Simulation summary

We ran PBEsol ΔSCF on r2SCAN+rVV10 geometries on a surface Al atom (bonded to 3 O, and to Cl of the adsorbate; 0.5 Å above the adsorbate-free surface's top heavy atom) beside reacted SnCl4 (split into Cl3Sn (on Al and O) and Cl (on Al)) on bare alpha-Al₂O₃ (0001) (surface coverage 0.73 nm⁻²) (remark: its lab check passed, but had no case like this; its calibration, in a metal, may not carry over; other products may be lower) and found that its EB(Al 2p3/2) (adsorbate-free surface E_vac = 0, calibrated to one experimental line) is 77.78 eV.